When Co diffusion along the Σ13 (320)[001] symmetric tilt grain boundary in fcc Cu is calculated with r2SCAN (remark: this method missed its lab check), the solute segregation energy from the preferred site in bulk copper (negative for binding) is -0.01 eV.